Calculated properties

orthorhombic W2Ru2CN (Imm2), on the lattice of Ti2Ru2CN by DFT-LDA => density of states N(E) averaged over approximately EF ± 0.2 eV 0.626 states/eV per atom
tetragonal TaPd2Ni (P4/mmm) by DFT (PBEsol) => density of states N(E) averaged over approximately EF ± 0.2 eV 1.619 states/eV per atom, ⟨vF⟩ 1.895 10⁵ m/s, spin polarisation near the Fermi level 9.12 %, highest spin magnetic moment among all atomic sites 0.117 μB
hexagonal VIrCo (P63/mmc) by HSE06 hybrid DFT => density of states N(E) averaged over approximately EF ± 0.2 eV 0.432 states/eV per atom, Hill shear modulus 172.4 GPa, VRH-averaged elastic modulus E 438.5 GPa, c11 566.0 GPa, c12 227.1 GPa, c13 174.1 GPa
Zr2MgAl (Cmmm), on the lattice of Zr2ZnAl by r2SCAN meta-GGA => density of states N(E) averaged over approximately EF ± 0.2 eV 0.761 states/eV per atom, free-carrier plasma energy averaged over all directions 4.050 eV, ρ × λ (directional average) 13.04 10⁻¹⁶ Ω m²
tetragonal MgAuP (P4/nmm) by r2SCAN meta-GGA => density of states N(E) averaged over approximately EF ± 0.2 eV 0.071 states/eV per atom
orthorhombic AgCuAl (Ama2) by HSE06 hybrid DFT => density of states N(E) averaged over approximately EF ± 0.2 eV 0.234 states/eV per atom
cubic tungsten carbide by HSE06 hybrid DFT => density of states N(E) averaged over approximately EF ± 0.2 eV 0.463 states/eV per atom
AuBrCl (P21/m) by HSE06+D3(BJ) => density of states N(E) averaged over approximately EF ± 0.2 eV 0.599 states/eV per atom
cubic ZrNbV4 (F-43m), -0.5% uniaxial strain along [111] by DFT (PBEsol) => density of states N(E) averaged over approximately EF ± 0.2 eV 1.716 states/eV per atom, E(ε) − E(0) 0.049 meV per atom, uniaxial stress (+ tensile, − compressive) -0.230 GPa
hexagonal TiMoTe4 (P-6m2) by r²SCAN+rVV10 => density of states N(E) averaged over approximately EF ± 0.2 eV 0.233 states/eV per atom
W4Al3 (I4/mmm) by r2SCAN meta-GGA => density of states N(E) averaged over approximately EF ± 0.2 eV 0.449 states/eV per atom
trigonal ZrSn2Se4Te2 (P3m1), +0.75% biaxial strain in the (0001) plane by r²SCAN+D3(BJ) => density of states N(E) averaged over approximately EF ± 0.2 eV 0.117 states/eV per atom, E(ε) − E(0) 0.943 meV per atom, mean in-plane normal stress in the tension-positive convention 0.718 GPa
rhombohedral molybdenum triboride (MoB3) (R-3m), +0.8% biaxial strain in the (0001) plane by HSE06 hybrid DFT => density of states N(E) averaged over approximately EF ± 0.2 eV 0.096 states/eV per atom, E(ε) − E(0) 2.213 meV per atom, mean in-plane normal stress in the tension-positive convention 4.931 GPa
B19 TiPd by OFR2 => density of states N(E) averaged over approximately EF ± 0.2 eV 1.101 states/eV per atom, ⟨vF⟩ 3.111 10⁵ m/s
hexagonal Nb4AlSiN2 (P-6m2) by HSE06 hybrid DFT => density of states N(E) averaged over approximately EF ± 0.2 eV 0.313 states/eV per atom
cubic MnRhPtSn (F-43m) by AM05 => density of states N(E) averaged over approximately EF ± 0.2 eV 0.743 states/eV per atom, ⟨vF⟩ 4.373 10⁵ m/s, spin polarisation near the Fermi level -28.09 %, highest spin magnetic moment among all atomic sites 3.814 μB